Computed values

We ran HSE06 on substitutional silicon on the antimony site (Si$_{Sb}$) in A15 V$_3$Sb (1/8 substitution) and found that its DOS near E$_F$ (about ±0.4 eV) is 0.440 states/eV per atom. When Sc$_8$P$_3$S$_4$ [C2/m] is calculated with PBEsol, the DOS near E$_F$ (about ±0.4 eV) is 0.397 states/eV per atom. When a neutral vacant silicon site (Va$_{Si}$) (site 2 of 4) in Si$_2$CGe [Pmc2$_1$] (32-atom supercell) is calculated with HSE12s, the DOS near E$_F$ (about ±0.4 eV) is 0.123 states/eV per atom. We ran HSEsol on neutral zinc on the palladium site (Zn$_{Pd}$) (site 3 of 3) in Ba$_2$Pd$_4$Zn$_3$Ga [P$\bar{4}$m2] (30-atom supercell) and found that its DOS near E$_F$ (about ±0.4 eV) is 0.393 states/eV per atom. We ran MS2 on the (001) surface of PbS2 [Pnnm] (10.9 Å film) (remark: doubtful: it includes the strain energy of another functional's geometry) and found that its surface energy γ is 0.3 J/m2. We ran PET-OMAD-S (machine-learned potential) on substitutional palladium on the iridium site (Pd$_{Ir}$) in YIrSn [Pnma] (1/8 substitution) and found that its substitution energy E$_{sub}$ is -0.4 eV. We ran r²SCAN on Ti$_7$VC$_2$N$_6$ [P1] and found that its DOS near E$_F$ (about ±0.4 eV) is 0.401 states/eV per atom. We ran TM on a neutral Pd-on-Ag antisite in Pd6NiAg [P4/mmm] (32-atom cell) and found that its DOS near E$_F$ (about ±0.4 eV) is 1.266 states/eV per atom, its spin polarization near the Fermi level is -34.04 %, its net spin magnetization integrated over the cell is 10.26 μ_B and its max. atomic spin moment m$_s$ is 1.021 μ_B.